First-principles data

Compound & Symmetry & System & Method & Remark & Result \\
\hline
barium aluminum tantalate (Ba$_{2}$AlTaO$_{6}$) & P-3m1, No. 164 & - & HSE06 & - & formation energy -3.1 eV per atom \\
NiPSe(100) slab & P2$_{1}$3, No. 198 & no spin & r²SCAN & - & surface energy 0.5 J/m² \\
iridium(VI) oxide (IrO$_{3}$) & R-3c, No. 167 & - & r²SCAN & - & shear modulus 103 GPa; Young's modulus 244 GPa \\
Mg3CdZn2As4 & P42mc & - & r²SCAN & - & binding energy of a hydrogen-like donor 1.8 meV; orbital radius of a hydrogen-like donor 171.9 Å; static permittivity that screens a point charge 23.8 \\
LiZrTiTaC2S2 & P63mc & - & r²SCAN & - & formation energy -1.2 eV per atom \\
Pt$_{2}$Se$_{3}$ & R-3m, No. 166 & - & r²SCAN+rVV10 & - & shear modulus 34 GPa; Young's modulus 86 GPa \\
Bi$_{5}$As$_{11}$O$_{23}$ & P1, No. 1 & - & r²SCAN+rVV10 & - & energy above competing phases 34 meV/atom \\
ordered Mg$_{0.25}$Zn$_{0.75}$Te(331) slab & P-43m, No. 215 & - & r²SCAN+rVV10 & - & surface energy 0.5 J/m² \\
IrY$_{2}$Ge$_{6}$(110) slab & Cmce, No. 64 & - & r²SCAN & - & work function 4.0 eV \\
Al$_{3}$MoZr$_{2}$ & P4/mmm, No. 123 & - & r²SCAN & - & bulk modulus 122 GPa \\
ordered Ac$_{2}$Te$_{0.5}$Se$_{0.5}$S$_{2}$ & P2/m, monoclinic & gap: HSE06, wavelength: 589, thickness: 500 & r²SCAN with spin-orbit coupling, by independent particles and with the shift to HSE06's gap & - & spread of the onset of absorption between polarisations with spin-orbit coupling 0.02 eV; absorption coefficient at 589 nm with spin-orbit coupling 0 per μm; limiting solar efficiency of a film 500 nm thick with spin-orbit coupling 1.5 %; electronic permittivity by independent particles with spin-orbit coupling 5.77; Abbe number with spin-orbit coupling 13.7 \\
Ga$_{3}$CuSe$_{5}$ & C222, No. 21 & neutral Cu monovacancy (V$_{\mathrm{Cu}}$), Cu-rich & r²SCAN+rVV10 & - & formation energy 0.8 eV \\
hafnium dodecaboride (HfB$_{12}$) & Fm-3m, No. 225 & - & r²SCAN & - & surface energy of the lowest termination of the easiest face 2.38 J/m²; work function of the lowest termination of the easiest face 4.50 eV \\
NbKSe$_{2}$ & P6$_{3}$/mmc, No. 194 & - & r²SCAN+rVV10 & - & bulk modulus 67 GPa \\
CuInMo2O8 & P-1 & - & the study of doping limits (r²SCAN, against HSE06's band edges) & - & n-type doping limit below the conduction-band bottom 1.20 eV \\
KYO2 & R-3m & (10-14) surface & r²SCAN & - & surface energy 0.7 J/m² \\
L10 ZnPt(100) slab & - & - & r²SCAN & - & work function 4.3 eV \\
B2 RuV & - & - & r²SCAN & - & magnetic moment 0.4 μB per atom \\
calcium tetraborate (CaB$_{4}$O$_{7}$) & Pmn2$_{1}$, No. 31 & - & DD-r²SCANH & - & theoretical band gap 10.7 eV \\
Al$_{8}$Li$_{3}$FrSb$_{4}$Te$_{8}$ & P1, No. 1 & - & r²SCAN+D4 & - & density 4.44 g/cm³; energy above competing phases 33 meV/atom \\
ZrHf$_{3}$Ca$_{2}$C$_{4}$O$_{2}$ & Pmma, No. 51 & - & r²SCAN & - & volume 13 Å³ per atom \\
Li14Pt5B10C10 & R-3m & (0001) surface & r²SCAN+D4 & - & work function 6.3 eV \\
ordered Ga$_{0.25}$Al$_{0.75}$P & Pmn2$_{1}$, No. 31 & - & r²SCAN & - & shear modulus 52 GPa; Young's modulus 130 GPa \\
Hf$_{2}$Sb & C2/m, No. 12 & - & r²SCAN & - & shear modulus 48 GPa; Young's modulus 125 GPa \\
W$_{7}$In$_{8}$Se$_{15}$S$_{7}$ & P3, No. 143 & - & r²SCAN & - & shear modulus 14 GPa; Young's modulus 35 GPa \\
Th2Ge2SiTe & Amm2 & (010) surface & r²SCAN & on the first side of (010), next to Te and Th & barrier to splitting gaseous H2 in r2SCAN 1.94 eV; transition-state energy for splitting H2 in r2SCAN 1.94 eV \\
Ga$_{2}$Os$_{3}$Hf$_{2}$ & I4/mmm, No. 139 & - & r²SCAN & - & density 16.02 g/cm³; energy above competing phases -3 meV/atom; cohesive energy 6.67 eV/atom; states at Fermi level 0.01 per eV per atom \\
AgYF$_{4}$(101) slab & Pnma, No. 62 & - & r²SCAN & - & surface energy 0.6 J/m² \\
Ba3GeO & R-3 & (01-15) surface & r²SCAN & - & surface energy 0.2 J/m² \\
SnTi$_{4}$Sb$_{3}$ & P6$_{3}$/mmc, No. 194 & - & r²SCAN & - & density 6.34 g/cm³; energy above competing phases 43 meV/atom; cohesive energy 4.18 eV/atom; states at Fermi level 0.65 per eV per atom \\
Sn$_{2}$Pt$_{15}$Ta$_{2}$Tm(001) slab & I4/mmm, No. 139 & - & the study of adsorption in HSE06+D4 (starting from r²SCAN's structures) & - & adsorption energy of H by HSE06+D4 -0.68 eV; adsorption energy of S by HSE06+D4 -2.52 eV; adsorption energy of H less that of S by HSE06+D4 1.84 eV \\
ThSiS$_{4}$ & I-42d, No. 122 & - & GGA-PBEsol & - & formation energy -1.3 eV per atom \\